{"compound": "Mo/Si-terminated tetragonal MoSi2(110) with one Si atom 2.3 Å below the surface replaced by Sb", "method": "rev-vdW-DF2", "vertical position of Sb above the clean surface's outermost atoms [angstrom]": -2.19, "off-site displacement of Sb [angstrom]": 0.08, "distance between Sb and the closest Mo atom [angstrom]": 2.62, "distance between Sb and the closest Si atom [angstrom]": 2.70, "net Bader charge of Sb [e]": 0.03, "maximum host-atom displacement [angstrom]": 0.29}